Calculations on tetragonal CuHfF2 in I-4, no. 82 with r2SCAN (remark: the magnetic order is undecided) yield a total magnetic moment per atom of 0.05 μB per atom.